Simulation summary

Calculations on SnGeO4 [Cmmm, #65] (-0.75% uniaxial strain along [010]) with PBE yield a cell length a of 6.519 angstrom, a unit-cell parameter b of 6.595 angstrom, a lattice constant c of 3.094 angstrom, a ρ_calc of 6.374 g/cm³, an average nearest-neighbor distance of 1.949 angstrom and a minimum distance from O to its nearest neighbors of 1.906 angstrom.
Experiment gives GaInZn3O6 (amorphous) an optical gap of 2.95 eV (298 K, nominal target composition, film Zn content differs, Tauc plot). With LDA, we obtain for GaInZn3O6 [R3m, #160] a calculated band gap E_g of 1.01 eV.